Simulation summary

Within optB86b-vdW, CaC2-type lutetium dicarbide in I4/mmm is found to have a formation energy of -0.25 eV atom⁻¹. Experimentally, LuC2 (I4/mmm) has a formation enthalpy of -117 kJ/mol (298 K).

Within PBEsol, KTA (potassium titanyl arsenate) is found to have a formation energy of -2.21 eV atom⁻¹.

CsCl-type LuIr was studied in r2SCAN+D3, where its formation energy equals -1.02 eV atom⁻¹. In experiments on it, the formation enthalpy is -171 kJ/mol (298 K, high temperature calorimetry).

orthorhombic Cr$_3$B$_4$ in Immm was studied in AM05, where its formation energy equals -0.54 eV atom⁻¹. Experiment gives Cr3B4 (Immm) a formation enthalpy of -281.2 kJ/mol (orthorhombic, 298 K).